| crystal | space group | case | functional | remark | result | lab value |
|---|---|---|---|---|---|---|
| Sn3Ge2SiN8 | Pm, No. 6 | - | r²SCAN | - | length of lattice vector a 8.345 Å; lattice constant b 3.210 Å; unit-cell edge length c 8.355 Å | - |
| NiAs-type ZrTe | P63/mmc | (11-20) surface, 7.4 Å film | GGA-PBEsol | - | density of electronic states g(E) within roughly 0.4 eV on either side of the Fermi level 0.676 states/eV per atom | - |
| AgRhO2 | P63/mmc, No. 194 | (10-10) facet, 5.3 Å slab | PW91 | doubtful: it includes the strain energy of another functional's geometry | E_surf 1.02 J/m² | - |
| In3GaSb4 | P-43m, No. 215 | - | GGA-PBEsol | doubtful | Voigt–Reuss–Hill shear modulus 14.69 GPa; VRH Young's modulus 39.72 GPa; maximum zone-centre vibrational frequency of the computational cell 187.6 1/cm; isotropic Poisson ratio (VRH) 0.352; estimated Vickers hardness (empirical correlation) 2.218 GPa; isotropic aggregate V_P 3.376 km s⁻¹ | - |
| Zr2Pt3S3Se7 | P3m1, No. 156 | neutral Zr vacancy defect (next to 6 Se), supercell size: 45 atoms, reference: pure elements | PET-OMat-S (machine-learned potential) | doubtful: it includes the strain energy of another functional's geometry | defect formation energy 6.73 eV | - |
| HfZrN2 | P4/mmm, No. 123 | (110) facet, 6.9 Å slab | GGA-PBEsol | - | density of electronic states g(E) within roughly 0.2 eV on either side of the Fermi level 0.360 states/eV per atom | - |
| rutile MgF2 | - | neutral F vacancy defect, 24-atom supercell | PBE0@PBE | - | theoretical largest spacing between adjacent energy levels near the Fermi level 6.155 eV; theoretical E_LUMO − E_HOMO 2.305 eV; M_tot per cell 1 Bohr magnetons; maximum local spin moment 0.038 Bohr magnetons | undoped MgF2 (P42/mnm): optical gap 11.8 eV (single crystal) |
| Mo2AsP | Pmn21, No. 31 | (100) facet, 9.8 Å slab | WC | - | density of electronic states g(E) within roughly 0.2 eV on either side of the Fermi level 0.629 states/eV per atom | - |
| Ga3Al5Sb2As6 | Cm, No. 8 | - | r²SCAN | - | theoretical energy band gap 1.09 eV | - |
| GePbSi2C3Sn | Cm, No. 8 | - | LDA | doubtful: it includes the strain energy of another functional's geometry | E_mix (ref. GeSi3C3Sn and GePb3C3Sn, both Cm) 57.03 meV/atom | - |
| GaAlO3 | P1, No. 1 | neutral Al-on-Ga antisite (6-fold site), supercell size: 30 atoms, reference: pure elements | SevenNet-0 (machine-learned potential) | - | defect formation energy -2.95 eV | - |
| YCuCoP2 | I-4m2, No. 119 | (100) facet, 5.8 Å slab | GGA-PBEsol | - | E_vac − E_F 4.29 eV | - |
| CrB-type SrSi | Cmcm | (001) surface, 8.1 Å film | GGA-PBE | - | E_vac − E_F 2.95 eV | - |
| HfZrO4 | I41/a, No. 88 | (110) facet, 7.1 Å slab | PBE0@PBE | - | electron affinity χ 1.08 eV | - |
| Ag | Fm-3m | - | WC+SOC | - | density of electronic states g(E) within roughly 0.4 eV on either side of the Fermi level 0.278 states/eV per atom | - |
| InGa2Al2As5 | Cm, No. 8 | (010) facet, 4.1 Å slab | HSE | - | theoretical minimum direct energy gap 2.395 eV | - |
| SnGe3 | P3m1 | - | r²SCAN | - | length of lattice vector a 4.162 Å; unit-cell edge length c 6.883 Å | - |
| TaWGe2Si2 | C2/m, No. 12 | - | GGA-PBE | - | density of electronic states g(E) within roughly 0.2 eV on either side of the Fermi level 0.265 states/eV per atom; Voigt–Reuss–Hill shear modulus 145.3 GPa; VRH Young's modulus 342.8 GPa | - |
| VSnS3Se | P21/m, No. 11 | - | HSE | - | theoretical energy band gap 0.00 eV | - |
| B1 LiCl | - | (001) facet, 10.1 Å slab | HSEsol | - | theoretical energy band gap 7.09 eV | bulk LiCl (rock salt, Fm-3m): band gap 9.4 eV (mostly low-temperature values) |
| TeSe | C2 | (100) surface, 5.6 Å film | GGA-PBE | - | E_surf 0.34 J/m² | - |
| SnSSe | P63mc, No. 186 | 2D form, layer number N = 1 | HSE06@PBE | - | theoretical minimum direct energy gap 2.097 eV | - |
| Ti2N2ClBr | R3m, No. 160 | neutral Ti vacancy defect (site 2 of 2), 24-atom supercell | PBE+D3(BJ) | - | average outward breathing displacement of the defect's nearest neighbours 0.152 Å; maximum atomic displacement in the host lattice 0.190 Å | - |
| Sc2GeSiO7 | Cm | - | GGA-PBE | - | density 3.707 g/cc; average nearest-neighbour interatomic distance 1.764 Å; length of lattice vector a 6.569 Å; lattice constant b 8.702 Å; unit-cell edge length c 4.863 Å; angle between the a and c axes of the conventional cell 102.8 deg | - |